Compound, Symmetry, System, Method, Result
La4Fe4Si5Ge3, Cm, -, r2SCAN, formation energy -0.5 eV atom⁻¹
ZnN6, C2, "chlorine substituting for zinc, 12.5% Cl", r2SCAN, total spin moment ms of the cell 1 μB; maximum local spin moment 0.145 μB